Calculated properties

When the band of the O-H stretch of hydrogen-bonded OH bonded to Ga and In (the higher in wavenumber of 2 such; one mode per cell) at the reacting site before the step O-SiH2(NEt2)* + H2O → O-SiH2(OH)* + HNEt2 (earlier: SiH2(NEt2)2 binds at O-H and loses NEt2 as HNEt2) on amorphous InGaZnO4 surface with 6.9 OH groups per nm² (1.2 nm² supercell) is calculated with rev-vdW-DF2 (remark: not checked against measurements; one small patch, and a learned potential made the glass), the infrared intensity (per cell, field normal to the surface) is 9.6 km/mol.

We ran r2SCAN meta-GGA on a pair made of a Ta-on-Zr substitution and an interstitial H atom in m-ZrO2 (most favourable atomic arrangement for each defect charge) (remark: not checked against measurements) and found that its relaxation volume (charge 0) is -3.1 Å³, its slope of the formation energy with tensile biaxial strain in the (001) plane (charge 0) is 3 meV/% and its slope of the formation energy with tensile strain under uniaxial stress along [100] (charge 0) is 5 meV/%.

We ran G0W0@ωB97X-D3(BJ)//ωB97X-D3(BJ) on gaseous GeMe3(NH2) (name: aminotrimethylgermane) and found that its binding energy of occupied level 1 (counted from the highest, with levels of like energy grouped) is 9.3 eV, its binding energy of occupied level 2 (counted from the highest, with levels of like energy grouped) is 10.7 eV, its binding energy of occupied level 3 (counted from the highest, with levels of like energy grouped) is 10.9 eV, its binding energy of occupied level 4 (counted from the highest, with levels of like energy grouped) is 12.3 eV, its binding energy of occupied level 5 (counted from the highest, with levels of like energy grouped) is 13.8 eV and its binding energy of occupied level 6 (counted from the highest, with levels of like energy grouped) is 14.3 eV.

When the reaction NH* → N* + H* (decomposition of an adsorbed fragment; the group's H moves to a surface Ge atom that is bonded to its site) bridging neighbouring atoms of two dimers in one row (Ge and Ge) on otherwise clean Ge(001)-2×1 (2.56 nm² cell) is calculated with r2SCAN+rVV10 (remark: this method missed its lab check on barriers; the surface rearranged as it relaxed), the activation barrier is 2.32 eV and the reverse barrier is 1.34 eV.

We ran HSE06 hybrid DFT on a Ga vacancy near the SiO2 interface on both polar faces of GaN (GaN (000-1) N-face against SiO2, interface 2, 3.9 Å into GaN, site bonded to 4 N) (remark: one site in one model; the defect moves or rebonds away from this site; not converged with the cell's size; an unsure charge correction; this method missed its lab check; includes rebonding) and found that its mass-weighted displacement ΔQ between the charge states (+3/0) is 16.3 amu^½ Å.

We ran r2SCAN meta-GGA on a Ga atom (bonded to 5 O; 3.67 Å from the defect) at interstitial H (charge -1; as a hydroxyl; nearest metals Ga at 2.3 Å, In at 2.5 Å, In at 2.5 Å, In at 2.8 Å and Ga at 3.1 Å) in amorphous In-Ga oxide (In:Ga = 1:2) (remark: not checked against measurements; a learned potential made the glass; metals trap two of the electrons, and in HSE06 such forms are almost never as stable as charge +1; includes a lasting rearrangement of the glass; without the cell's charged background, about 0.2 eV higher per unit of positive charge; with the core hole its sign may differ) and found that its initial-state Ga 1s binding-energy shift (relative to its element's mean in the defect-free film) is -0.01 eV and its initial-state Ga 1s binding-energy shift (relative to the same atom without the defect) is 0.19 eV.

When the gas-phase dissociative electron attachment e⁻ + TeH(NiPr2) → Te(NiPr2) + H⁻ is calculated with B2GP-PLYP-D3(BJ)//ωB97X-D3(BJ) (remark: not checked against measurements), the thermochemical threshold energy at 0 K is 1.80 eV.

We ran r2SCAN+rVV10 on HfO2:Y (Pca2₁, 12.5% cation-site substitution, 3.12% of O sites vacant for charge balance) ((001) film biaxially strained by -2%, one Hf28Y4O62 SQS, P reversal in 32 f.u., lowest path found, path unconstrained) (remark: not checked against measurements) and found that its switching barrier is 38.4 meV per formula unit.